Computed values

According to DFT-r2SCAN, Y3PBi2(10-10) (space group P-3m1, #164) (7.3 Å film) has a WF of 3.1 eV. According to DFT (LDA), the (1 1 0) facet of Ru-Rh-Co compound RuRh2Co (space group P4/mmm, #123) (3.7 Å film) has a WF of 5.3 eV. According to r2SCAN+rVV10+SOC, a freestanding sheet of HfTaSe2Te2 (space group P2/m, #10) (3 layers) has a WF of 4.7 eV. According to optB88-vdW, ZnSiSb2(1 1 0) (space group I-42d, #122) (6.4 Å film) (remark: doubtful) has a WF of 4.8 eV. At the rMS-RPBEl level, the (1 1 0) facet of Sc-Zr-Cu compound ScZr4Cu (space group P4/mmm, #123) (8.9 Å film) shows a WF of 3.4 eV. At the DFT-HSE06 level, a (110) film of LaO (about 10 Å thick, with Lu for the outermost La) shows a WF of 2.9 eV. At the DFT-PBEsol level, the (1 1 0) facet of Fe-Pt-Ni compound Fe4Pt5Ni (space group P4/mmm, #123) (7.6 Å film) shows a WF of 5.1 eV. At the DFT (LDA) level, a (0001) film of NiSe (about 8 Å thick) shows a WF of 4.9 eV. At the DFT-PBEsol level, the (10-10) surface of EuCdSn (space group P63mc) (12.7 Å film) shows a WF of 4.4 eV. At the DFT-PBEsol level, the (1 0 0) facet of yttrium iron silicide YFe4Si2 (space group P4_2/mnm, #136) (3.5 Å film) shows a WF of 4.5 eV. At the rev-vdW-DF2 level, the (0 1 0) facet of scandium molybdenum nitride Sc5MoN6 (space group C2/m, #12) (14.0 Å film) shows a WF of 2.8 eV. According to MS-PBEl, a freestanding sheet of vanadium telluride V3Te2 (space group I4/mmm, #139) (1 layer) has a WF of 3.9 eV. According to DFT (LDA), a (001)-oriented film of Au-Ga compound Au2Ga5 (about 10 Å thick (on the ordered crystal's own axes)) has a WF of 4.4 eV. At the DFT-r2SCAN level, the (11-20) facet of magnesium zirconium nitride MgZr2N (space group R3m, #160) (4.9 Å film) shows a WF of 3.3 eV. At the DFT-r2SCAN level, the (1 0 0) facet of calcium platinum phosphide CaPt3P (space group I4mm, #107) (8.0 Å film) shows a WF of 3.9 eV. According to DFT-r2SCAN, the (1 0 0) facet of gold indium tin antimonide Au4In2SnSb (space group I4/mmm, #139) (14.0 Å film) has a WF of 4.3 eV. According to r2SCAN+SOC, the (100) surface of Y5SiSe5 (space group C2/m) (12.1 Å film) has a WF of 3.3 eV. At the r2SCAN+SOC level, the (11-20) facet of niobium vanadium tungsten carbide Nb2VWC3 (space group R3m, #160) (6.1 Å film) shows a WF of 3.6 eV. At the DFT-PBEsol level, the (1 1 0) facet of Ti-Ni-Al compound TiNi4Al5 (space group P4/mmm, #123) (6.0 Å film) shows a WF of 4.6 eV. According to DFT-PBEsol, the (0 0 1) facet of strontium nickel germanide SrNiGe2 (space group Cmcm, #63) (4.2 Å film) has a WF of 3.4 eV. According to DFT-r2SCAN, the (0 0 1) facet of yttrium nickel arsenide YNi4As2 (space group P4_2/mnm, #136) (3.7 Å film) has a WF of 4.2 eV. At the DFT-r2SCAN level, the (1 0 0) facet of strontium palladium phosphide SrPd2P4 (space group I4/mmm, #139) (3.4 Å film) shows a WF of 4.8 eV. At the DFT-PBEsol level, the (1 0 0) facet of Ta-Ir compound TaIr (space group Pmma, #51) (6.9 Å film) shows a WF of 4.8 eV. At the DFT-HSE06 level, HfTi3As2P2(11-20) (space group P3m1, #156) (3.6 Å film) shows a WF of 4.8 eV. According to DFT-r2SCAN, the (110) surface of ScNiCu (space group I4mm) (11.3 Å film) has a WF of 3.6 eV. According to r2SCAN+rVV10, the (0 1 0) facet of hafnium nickel silicide Hf2NiSi2 (space group C2/m, #12) (3.8 Å film) has a WF of 4.4 eV. At the DFT-r2SCAN level, the (010) surface of LaPdCuSn2 (space group P21/m) (8.9 Å film) shows a WF of 4.1 eV. At the HISS level, the (100) surface of Cs2TcBr4I2 (space group I4/mmm) (11.7 Å film) shows a WF of 6.2 eV. At the r2SCAN+SOC level, a freestanding sheet of NbW2S5Te (remark: doubtful) shows a WF of 5.3 eV. At the DFT-r2SCAN level, the (1 1 0) facet of bismuth oxide BiO2 (space group C2/c, #15) (5.9 Å film) shows a WF of 5.6 eV. At the DFT-r2SCAN level, the (1 0 0) facet of lanthanum iridium germanide LaIr2Ge2 (space group P4/nmm, #129) (4.3 Å film) shows a WF of 4.0 eV. According to r2SCAN+SOC, the (1 0 0) facet of Ca-Au-Al compound CaAu2Al (space group Pnma, #62) (11.2 Å film) has a WF of 4.3 eV.